compound	system	functional	remark	initial-state Ga 1s binding-energy shift (relative to its element's mean in the defect-free film) [eV]	initial-state Ga 1s binding-energy shift (relative to the same atom without the defect) [eV]
amorphous InGaZnO4	Ga atom (bonded to 4 O; 2.47 Å from the defect) at an O vacancy holding two H (charge +2; as one H on metal and a hydroxyl; the missing O was bonded to 1 In, 1 Ga and 1 Zn; nearest metals Zn at 1.9 Å, Ga at 2.0 Å, In at 2.5 Å, Ga at 2.7 Å and Ga at 3.1 Å)	r2SCAN meta-GGA	not checked against measurements; a learned potential made the glass; without the cell's charged background, about 0.2 eV higher per unit of positive charge; with the core hole its sign may differ	0.27	0.20